Computed values

Crystal	Space group	Case	Theory	Remark	Result
Si(100)-(2×1), with one F on each dimer atom	-	etch step (*Ge)2(*SiF)SiF + HF(g) → (*Ge)2SiF2 + *SiHF (HF breaking the Si-Si dimer bond; Ge in place of two of the site's Si neighbours), 1.18 nm² cell	HSE06-D3(BJ)//r²SCAN+rVV10	r2SCAN+rVV10 missed its lab check on barriers	activation barrier (from the adsorbed state) 1.52 eV; transition-state energy (relative to the separated reactants) 1.30 eV; reverse barrier 2.72 eV; overall barrier (largest rise from any state to a later one) 1.52 eV
W (110), bare	-	trichloro(cyclopentadienyl)hafnium adsorbed on a full inhibitor layer of butanethiol (bound by BuSH → C4H9* + S* + ½ H2; 2.7 per nm²), less one molecule per cell,, 1.48 nm² of surface per supercell	r²SCAN+rVV10	-	shortest distance from the molecule's Cl to the surface's W 2.55 Å; shortest distance from the molecule's Hf to the surface's W 2.90 Å; height of the precursor's Hf above the undisturbed layer's top heavy atom -1.8 Å; net Bader charge of the adsorbed molecule -0.61 e
rutile GeO2	P42/mnm	vacancy of Ge, charge -3, spin 1/2, about C1 symmetry, nucleus: Ge with 6 O at 1.74 to 1.97 Å, 1.91 Å from the atom with the most spin	r²SCAN on HSE06 geometries	-	quadrupole coupling eQVzz/h of ⁷³Ge 32.8 MHz; net spin on the atom (in its Voronoi cell) -0.009 electrons
one Li adatom on free-standing monolayer 1H-MoS2 with two S vacancies, one per face at the closest possible separation, under 2% biaxial tensile strain	-	-	rev-vdW-DF2 on r²SCAN+rVV10 geometries	the same calculation in r2SCAN+rVV10 missed its lab check; the path crosses beside the opening	energy relative to the free atom (at the transition state for passing through) 1.47 eV; energy relative to an adatom on the pristine sheet (at the transition state for passing through) 3.50 eV
amorphous Al2O3 with 7.2 OH/nm²	-	MoCl5 adsorbed on a full inhibitor layer of CF3C2H4SH (bound by CF3C2H4SH + OH* → C3H4SF3* + H2O; 2.7 per nm²), less one molecule per cell,, 1.11 nm² of surface per supercell	optB88-vdW//r²SCAN+rVV10	not checked against measurements; one patch of a glass that a learned potential made; the slab has a lower form	molecular adsorption energy (negative if bound) -2.04 eV
Tl-doped InGaZnO4 (R3m, 11.1% of In sites substituted, 1.4×10²¹ cm⁻³)	-	Ga and Zn ordered into separate layers, periodic impurities in the neutral charge state, lattice vectors from r2SCAN before doping, SOC off	HSE06 on r²SCAN geometries	not checked against measurements	number of free carriers per dopant in the host's bands 0.00; calculated band gap of the undoped host 2.995 eV; calculated gap between the doped cell's filled and empty bands (at the sampled k-points) 2.854 eV
gas-phase reaction BiEt3 + NH3 → BiEt2(NH2) + C2H6	-	-	ωB97M(2)//PBE0-D3(BJ)	not checked against measurements; the barrier from the reactants' complex may be much higher	activation enthalpy at 298 K (one step, from separated reactants) 188.4 kJ/mol
one Ir atom filling a single Ru vacancy 1.3 Å beneath the Al-terminated (100) facet of RuAl	-	-	RPBE on rescaled rev-vdW-DF2 geometries	the same calculation in rev-vdW-DF2 missed its lab check on pure metals; reference state: run without spin, though it may be magnetic	segregation energy (from the like site 4.3 Å deep, negative if this site is favored) 0.21 eV